Calculated properties

Q: What does optB86b-vdW give for Ge$_2$Si$_3$C$_2$ [R3m, #160]?
A: The DOS within ~0.4 eV of E$_F$ is 0.146 states/eV per atom.

Task: estimate the HSE result for Zr$_6$AgIn [Pm$\bar{3}$, #200].
Answer: ν$_{VRH}$ 0.260, isotropic aggregate V$_P$ 4.907 km/s, S-wave velocity of the polycrystalline material 2.796 km/s and θ$_D$ from the mean sound velocity 331.0 K

Q: What does r²SCAN give for AlB2-type ScZn$_2$ (under biaxial strain of -3% in the (0001) plane, other dimensions fixed) (remark: without LO-TO splitting)?
A: The highest optical phonon frequency at Γ is 259 1/cm.

Q: What does SG4 give for titanium (Ti) [P6/mmm, #191] (uniaxially strained by -1.2% along [1$\bar{1}$00]) (remark: doubtful: the average over energy may be far from the value at the Fermi level itself, and can even change the other way)?
A: The DOS within ~0.2 eV of E$_F$ is 0.972 states/eV per atom.